Benchmark for Pb(IO3)2 (Pbcn)

### Density
| source | value | notes |
|---|---|---|
| r2SCAN+rVV10 | 6.68 g/cm³ | calculated |
| expt. | 6.5 g/cm³ | orthorhombic, 298 K |